crystal	space group	system	functional	remark	result
FeCu2Al4	R-3m, rhombohedral	-	SevenNet-0 (machine-learned potential)	-	Voigt–Reuss–Hill shear modulus 36.35 GPa; Hill-averaged Young's modulus 99.53 GPa; C11 173.5 GPa; C12 102.3 GPa; C13 94.91 GPa; C33 213.2 GPa
FrZnAs	P6_3/mmc, hexagonal	neutral antisite As on the Zn sublattice (AsZn), supercell size: 24 atoms, reference: pure elements	HSE06	doubtful: it includes the strain energy of another functional's geometry	formation enthalpy 1.28 eV
Ru2GeSi	Fm-3m	(110) surface, 4.2 Å film	PBEsol	doubtful	mean density of states in a window of roughly ±0.2 eV centred on E_F 0.971 states/eV per atom
InAlTe3	R3m, rhombohedral	two-dimensional crystal, 1 layer thick	optB86b-vdW	doubtful	work function 5.37 eV
ordered AlP0.4As0.4Sb0.2	Cm, monoclinic	Ge incorporated on the P sublattice (GeP) (site 1 of 2), sublattice concentration 1/10	PET-MAD-S 1.6+D3(BJ) (machine-learned potential)	-	substitution energy 2.03 eV
4H(b)-tantalum diselenide	-	S incorporated on the Se sublattice (SSe) (site 2 of 2), sublattice concentration 1/32	r²SCAN+SOC	doubtful: the cells may differ in a second way, such as a distortion that only some of them made, so their differences needn't come from the stated change	mean density of states in a window of roughly ±0.4 eV centred on E_F 0.486 states/eV per atom
Cs4IrRhBr10	I4/mmm, tetragonal	-	BEEF-vdW	-	net magnetic moment μ 0.06 μB per atom
LaAgZn2	Fm-3m, cubic	-	HISS	-	mean density of states in a window of roughly ±0.2 eV centred on E_F 0.326 states/eV per atom; average band velocity magnitude at E_F 5.521 10⁵ m/s
Cr2FeAl	F-43m, cubic	(110) facet, slab thickness = 4.0 Å	PBEsol	doubtful	work function 4.69 eV
SrPt3	R-3m, rhombohedral	neutral O interstitial defect (O_i), simulation box of 36 atoms	r2SCAN	-	mean density of states in a window of roughly ±0.4 eV centred on E_F 0.523 states/eV per atom
1T-calcium iodide	-	two-dimensional crystal, 2-layer stack	GW (G₀W₀@PBEsol)	-	calculated smallest direct gap 6.827 eV
ordered In0.5Al0.5Se	Cc, monoclinic	(010) facet, slab thickness = 8.7 Å	r2SCAN	doubtful: it includes the strain energy of another functional's geometry	E_surf 0.11 J m-2